Simulation summary

We ran one-shot HSE06 on r2SCAN+rVV10 orbitals and geometries on an unsupported 6-cation-layer ZrO2 (111) slab cleaved from the monoclinic P21/c phase (bare, doped with 2 N for O and 1 O vacancy per 49 Å² cell, dopants in the middle layers) (remark: not checked against measurements) and found that its solution energy (taking up NH3 and giving off H2O) is 2.957 eV per N.